Formula; Functional; Remark; Result
vapor-phase ligand metathesis of TaH(CH3)3Cl with AlH3 giving TaH2(CH3)3 and AlH2Cl; PW6B95-D3(BJ)//ωB97X-D3(BJ); not checked against measurements; ΔHr(T = 298 K) 17.0 kJ/mol
vapor-phase conversion of IrCl(CO)3 to Ir(CH3N(CH3)NH)(CO)3 by protonolysis with (CH3)2NNH2 (byproduct HCl); PBE0-D3(BJ)//ωB97X-D3(BJ); the same calculation in ωB97M-V missed its lab check on transition metals' reaction enthalpies; ΔHr(T = 298 K) 71.0 kJ/mol
vapor-phase ligand metathesis of MoO(CH3)3Cl with Al(CH3)3 giving MoO(CH3)4 and Al(CH3)2Cl; ωB97M-V//ωB97X-D3(BJ); not checked against measurements; "ΔHr(T = 298 K) -0.7 kJ/mol; reaction Gibbs free energy (T = 100 °C, p = 1 bar) -6.1 kJ/mol; reaction Gibbs free energy (T = 200 °C, p = 1 bar) -7.8 kJ/mol; reaction Gibbs free energy (T = 300 °C, p = 1 bar) -9.6 kJ/mol; reaction Gibbs free energy (T = 400 °C, p = 1 bar) -11.4 kJ/mol"
gas-phase abstraction from NbI5 by SiCl3 to form NbI4 and SiCl3I; PBE0-D3(BJ)//ωB97X-D3(BJ); the same calculation in ωB97M-V missed its lab check on transition metals' reaction enthalpies; ΔHr(T = 298 K) -167.4 kJ/mol
reaction of Ta(NH2)2Br3 with NH3 to form Ta(NH2)3Br2 and HBr in the gas phase; ωB97M-V//ωB97X-D3(BJ); this method missed its lab check on transition metals' reaction enthalpies; "ΔHr(T = 298 K) 46.5 kJ/mol; reaction Gibbs free energy (T = 100 °C, p = 1 bar) 47.3 kJ/mol; reaction Gibbs free energy (T = 200 °C, p = 1 bar) 46.9 kJ/mol; reaction Gibbs free energy (T = 300 °C, p = 1 bar) 46.2 kJ/mol; reaction Gibbs free energy (T = 400 °C, p = 1 bar) 45.3 kJ/mol"
gas-phase abstraction from Si(OCH3)4 by OH to form Si(OCH2)(OCH3)3 and H2O; PBE0-D3(BJ)//ωB97X-D3(BJ); -; ΔHr(T = 298 K) -87.7 kJ/mol
gas-phase oxidative addition Ru(CH3)Cp(CO) + CH4 → RuH(CH3)2Cp(CO); PBE0-D3(BJ)//ωB97X-D3(BJ); "the same calculation in ωB97M-V missed its lab check on transition metals' reaction enthalpies; a species has a lower, rearranged form; the path may end in a higher isomer of the product"; ΔHr(T = 298 K) -0.7 kJ/mol
the gas-phase ligand exchange Ru(CH3)Cp(CO)2 + AlCl3 → RuCpCl(CO)2 + Al(CH3)Cl2; r2SCAN-D4//ωB97X-D3(BJ); not checked against measurements; ΔHr(T = 298 K) 47.0 kJ/mol